Computed values

Within DFT-HSE06, a potassium-on-tin antisite in K3PaS6Sn2 in C2/m, No. 12 is found to have a (0/-) acceptor level above the valence band of 0.02 eV and a (0/-) acceptor level below the conduction band of 2.04 eV. The (101) surface of Gd2BiO2 in I4/mmm (ending in Gd over O) was studied in DFT-r2SCAN, where its work function equals 2.04 eV. Within DFT-r2SCAN, the silver–vacancy complex (Ag_Zn–Vac_Zn) in sphalerite (SZn) (remark: the host may rearrange around Ag_Zn–v_Zn(0); Ag_Zn–v_Zn can rearrange into a lower defect) is found to have a (0/-) acceptor level above the valence band of 0.34 eV. Interstitial silicon in Ga2SeSi in I-42d, No. 122 (in the growth regime where the defect forms most readily) was studied in r²SCAN with HSE06 band edges, where its defect formation energy E^f for a mid-gap Fermi level equals 3.16 eV. Within DFT-r2SCAN, La migration by the interstitial mechanism in SiC in F-43m (3C, charge +3) is found to have an Em (3D) of 3.14 eV. Within DFT-r2SCAN, a CN7Ti8(311) slab in Fm-3m, No. 225 (outermost layer a half layer of Ti, subsurface 4 N and, on the other side, outermost layer a half layer of Ti, subsurface CN3) is found to have an average surface energy of 2.73 J/m2 and a mean tensile surface stress averaged over in-plane directions of 0.9 N/m. a Ba5F2N4Zr(010) slab in Amm2, No. 38 (outermost layer F, subsurface 2 Ba) was studied in DFT-r2SCAN (remark: The ionisation energy lies outside the usual range, so it may be wrong), where its surface energy γ equals 0.72 J/m2. Ag on Zr's site in monoclinic ZrO2 in P21/c was studied in r²SCAN with HSE06 band edges, where its number of unpaired electrons (q = +1) equals 0.00, its number of unpaired electrons (q = 0) equals 1, its number of unpaired electrons (q = -1) equals 0.00, its number of unpaired electrons (q = -2) equals 1 and its number of unpaired electrons (q = -3) equals 0.00.